DFT results

Calculations on one impact of a neutral 25 eV Ar atom on a-Al2O3 with F (reconstructed) (incident along the surface normal, aim point 0.1 Å from the topmost Al, trajectory 0.84 Å from F (1.3 Å above the top) and 0.10 Å from a top Al, T = 0 K, at peak force on the projectile) with r²SCAN+rVV10 on r²SCAN geometries (remark: not checked against measurements; one trajectory, not a mean; a learned potential made the glass) yield an E_pot − E_pot(slab at rest, projectile at ∞) of 6.59 eV.